DFT results

Calculations on a C dangling bond (backed by three Si) near the interface of SiO2 on the polar faces of 4H-SiC (0.8 Å into the 4H-SiC from interface 2, the C face, (000-1), of 4H-SiC against SiO2, total charge +1, reaction: among the atoms of C-H + H on an anion, a step that breaks O-H and forms C-H) with DFT-HSE06 (remark: one path at one site in one model; the reactants have a lower arrangement; this method missed its lab check) yield a reactant-state energy relative to the isolated neutral dangling bond, a gas-phase H2 molecule and a hole at the top of the 4H-SiC valence band of -2.95 eV.